Compound & System & Method & Remark & C_Q(¹⁷O) [MHz] \\
\hline
amorphous Ga-Zn mixed oxide with a molar Ga-to-Zn ratio of 5:1 & O atom (bonded to 3 Ga at 1.89 to 1.97 Å), defect-free, melt-quenched sample 4 & r2SCAN with semicore states & such values missed their lab check; a learned potential made the glass; the sign means little, as η is near 1 & -4.36 \\